Computed values

Task: estimate the r2SCAN+rVV10 result for the etch step F2(g) → F (on a further Si) + F (on its neighbour Ge and a further Si), with the surface's Ge-Si parted (the first reaction of F2 near the Si-Ge back bond of (*Ge)2SiF2; once the site has reacted with 1 F2; Ge in place of two of the site's Si neighbours) on (2×1)-reconstructed Si(100) carrying one F on every dimer atom (cell area 1.18 nm²) (remark: the saddle may be that of another motion).
Answer: F-F distance at the transition state, a bond that the reaction breaks 1.41 Å and lower limit of the imaginary vibrational frequency at the transition state 62 cm⁻¹